MgPt2Cd (space group I4/mmm, tetragonal) by r²SCAN+SOC → ΔHf -0.61 eV per atom
AlSiS3 (space group P-31m, trigonal) by LAK → ΔHf -0.90 eV per atom
ZrIrCuAl (space group F-43m, cubic) by RPA@r²SCAN (remark: doubtful: it includes the strain energy of another functional's geometry) → ΔHf -0.65 eV per atom
Pb3SnSTe3 (space group R3m, rhombohedral) by MS2 (remark: doubtful: it includes the strain energy of another functional's geometry) → ΔHf -0.37 eV per atom
Sr2BiTaO6 (space group R-3, rhombohedral) by SevenNet-0 (machine-learned potential) → ΔHf -2.58 eV per atom
InBrI2 (space group Cm, monoclinic) by PET-OMAD-S+D3(BJ) (machine-learned potential) → ΔHf -0.84 eV per atom
InVO4 (space group Cmcm) by AM05 → ΔHf -2.15 eV per atom
Ga7AlTe8 (space group P3m1, trigonal) by HSE06+D3(BJ) → ΔHf -0.40 eV per atom
Mg3HgSe2Te2 (space group R3m) by TM → ΔHf -0.81 eV per atom
HfTiTe4 (space group I-4m2, tetragonal) by LDA → ΔHf -0.54 eV per atom
CaIrGaZn (space group R3m) by optB88-vdW → ΔHf -0.45 eV per atom
Li2MgGeSe3S (space group P1, triclinic) by GGA-PBEsol → ΔHf -0.93 eV per atom
W2IrPt (space group I4/mmm, tetragonal) by PET-OMat-S (machine-learned potential) → ΔHf -0.24 eV per atom
CaSn2Se2S (space group Amm2, orthorhombic) by GGA-PBEsol → ΔHf -0.99 eV per atom
CuNiSb (space group F-43m, cubic) by HSE → ΔHf -0.16 eV per atom
MgHfIrTl (space group F-43m) by rSCAN → ΔHf -0.27 eV per atom
NbNi3Si4 (space group R3, rhombohedral) by optB88-vdW (remark: doubtful: it includes the strain energy of another functional's geometry) → ΔHf -0.24 eV per atom
BaMg2Bi2 (space group I4/mmm) by GGA-PBEsol → ΔHf -0.63 eV per atom
BaIr2P2 (space group I4/mmm, tetragonal) by SCAN+rVV10 → ΔHf -0.95 eV per atom
PtLiZn (space group I4mm, tetragonal) by LDA → ΔHf -0.48 eV per atom
LiLa2RuO6 (space group P21/c, monoclinic) by SOGGA (remark: not the ground state; doubtful: it includes the strain energy of another functional's geometry) → ΔHf -2.50 eV per atom
LaTa2Ru3 (space group P4/mmm, tetragonal) by LAK → ΔHf -0.44 eV per atom
ZrAuAl (space group P63/mmc, hexagonal) by BEEF-vdW → ΔHf -0.54 eV per atom
Ca2SnPtO6 (space group C2/m) by GGA-PBEsol → ΔHf -2.02 eV per atom